Co11Si28 [R-3m]
functional: DFT (r2SCAN)
reflectance at 58.4 nm by TDDFT: 17.3 %
reflectance at 30.4 nm by TDDFT: 0.38 %
depth of absorption at 58.4 nm by TDDFT: 17.9 nm
depth of absorption at 30.4 nm by TDDFT: 56.7 nm

lithium niobite (LiNbO₂) [P6₃/mmc], temperature: 300, mass of: Nb, mass: 58.9
functional: Boltzmann equation in r²SCAN, with Nb's mass set to 58.9
share of the lattice thermal conductivity that is tunnelling between modes at 300 K by the Boltzmann equation in r2SCAN, with one element's mass changed: 1.00 %
share of the heat-carrying phonons' scattering that is by four-phonon collisions at 300 K by the Boltzmann equation in r2SCAN, with one element's mass changed: 24.0 %
free path beyond which half of the heat is carried at 300 K by the Boltzmann equation in r2SCAN, with one element's mass changed: 16.4 nm
lattice thermal conductivity along a at 300 K by the Boltzmann equation in r2SCAN, with one element's mass changed: 24.19 W/(m K)
lattice thermal conductivity along b at 300 K by the Boltzmann equation in r2SCAN, with one element's mass changed: 24.19 W/(m K)
lattice thermal conductivity along c at 300 K by the Boltzmann equation in r2SCAN, with one element's mass changed: 5.83 W/(m K)

Y2Ru3Ge [R-3m]
functional: DFT (r2SCAN)
volume: 17.8 Å³ per atom

GeSiB31As31 [R3m], (01-12) surface
functional: DFT (r2SCAN)
remark: may be polar
surface energy: 1.54 J/m²

ScSnS₃ [C2/m]
functional: DFT (r2SCAN)
net moment: 0.00 μB per atom

PoTe [P2]
functional: r²SCAN+rVV10
bulk modulus: 29 GPa

CuZnVO₄ [Imma]
functional: r²SCAN+U
free path beyond which half of the heat is carried at 300 K by the Boltzmann equation in r2SCAN+U: 73.4 nm
share of the heat-carrying phonons' scattering that is by four-phonon collisions at 300 K by the Boltzmann equation in r2SCAN+U: 8.5 %

Sn₃Ge₅Si₂O₂₀ [P2]
functional: DFT (r2SCAN)
shear modulus: 139 GPa
Young's modulus: 349 GPa

(133̄) InAl₂Sb₃ surface [Cc]
functional: r²SCAN+rVV10
surface energy: 0.69 J/m²

(100) Mn₂Ge₃O₈ surface [C2/m]
functional: r²SCAN+U
ionization potential: 4.44 eV

LaMgZnNbN₄ [P1]
functional: DFT (r2SCAN)
density: 5.51 g/cm³
energy above competing phases: 27 meV/atom
cohesive energy: 5.18 eV/atom

BiSiBO₅ [P3₁]
functional: DFT (r2SCAN)
density: 6.12 g/cm³
energy above competing phases: 38 meV/atom
cohesive energy: 5.77 eV/atom